Calculations on Mn3VCl8 [R-3m] with r²SCAN+U+rVV10 yield a formation energy relative to the convex hull of 0.0 meV atom⁻¹ and a crystal density of 3.07 g/cm3.